According to r²SCAN+rVV10, the (100) surface of Sr2CdAs2 (space group Cmc21) (ending in Sr2CdAs2 over Sr2CdAs2, from the bulk band edges) has an electron affinity of 3.01 eV.
According to r2SCAN, a neutral Co vacancy in Co3Ge2 (space group R-3m) (Co-rich) has a formation enthalpy of 0.86 eV.
According to r2SCAN, RbPbIO6(10-12) surface (space group #182) (outermost layer O, subsurface O) has an energy of occupied surface states above the valence band maximum of 1.41 eV, an unoccupied surface-state position below the conduction band edge of 0.49 eV and a mean of the two principal surface stresses (tension positive) of -0.2 N/m.
At the HSE06 level, GaAlS3(010) surface (space group #9) (outermost layer GaAlS3, subsurface GaAlS3, from the bulk band edges) shows an electron affinity of 3.49 eV.
At the r2SCAN level, Mg2Ni3Ga(10-11) surface (space group #166) (outermost layer half a layer of Ni, subsurface Mg) shows a surface energy per unit area of 1.76 J m-2.
At the r²SCAN+rVV10 level, CdZnTe2(11-1) surface (space group #8) (outermost layer CdZnTe2, subsurface CdZnTe2, from the bulk band edges) shows an electron affinity of 4.04 eV.
At the r²SCAN+rVV10 level, Sc5Sb4Te(110) surface (space group #87) (outermost layer ScTe, subsurface ScSb) shows a WF of 3.38 eV.
At the RPA+ on HSE06's orbitals level, F vacancy (V_F) diffusion in rock-salt LiF (q=+1) shows a migration energy for a nearest-neighbour jump of 2.82 Å of 0.84 eV.